* ordered GaP0.8Sb0.2 (space group #8): PET-OMAD-S (machine-learned potential) cell volume per atom 21.5 Å3/atom
* Bi4Sb2S3 (space group #164), biaxial ε∥ = +0.75%, (0001) plane: DFT-LDA cell volume per atom 27.0 Å3/atom
* Hf2NbRh6Zn3 (space group #71): DFT (r2SCAN) cell volume per atom 14.9 Å3/atom
* Ti3MoAl2 (space group #164): DFT (r2SCAN) cell volume per atom 15.9 Å3/atom
* In4AlPAs4 (space group #44), under an applied pressure of 1.5 GPa: hybrid DFT (HSE06) cell volume per atom 26.1 Å3/atom
* SnSi3 (space group P-4m2), +3% uniaxial strain along [100]: GFN1-xTB (tight binding) cell volume per atom 24.4 Å3/atom
* BeZn3TeS3 (space group #160): hybrid DFT (HSE06) cell volume per atom 20.5 Å3/atom
* WMoSn (space group I4/mmm), at 4.5 GPa: r²SCAN+rVV10 cell volume per atom 18.1 Å3/atom